DFT results

HSE run on diamond (carbon), C_{i}-As_{C} associate, +2 charge state, S = 1/2, symmetry close to Cs finished: N↑ − N↓ summed over all As atoms = 0.02 electrons, N↑ − N↓ summed over all C atoms = 0.98 electrons
DD-PBE0 on HSE06 geometries run on zinc-blende GaAs (space group F-43m), As on Ga's site next to a vacancy of Ga, charge 0, spin 1/2, about C1 symmetry (remark: probably depends on the cell's size) finished: N↑ − N↓ summed over all As atoms = 0.85 electrons, N↑ − N↓ summed over all Ga atoms = 0.15 electrons
HSE run on alpha-germanium, Va_{Ge}-As_{Ge} associate, expt. lattice, Q = 0, spin state S = 1/2, point symmetry ≈ Cs (remark: probably depends on the cell's size; sensitive to the k-mesh) finished: N↑ − N↓ summed over all As atoms = 0.01 electrons, N↑ − N↓ summed over all Ge atoms = 0.99 electrons
DD-PBE0 on HSE06 geometries run on 4H-silicon carbide, F_{C}-As_{Si} associate, 4H polytype, Si(h) and C(k) sites, q = +1, S = 1/2, ~C1 finished: N↑ − N↓ summed over all As atoms = 0.07 electrons, N↑ − N↓ summed over all C atoms = 0.24 electrons, N↑ − N↓ summed over all F atoms = 0.07 electrons, N↑ − N↓ summed over all Si atoms = 0.62 electrons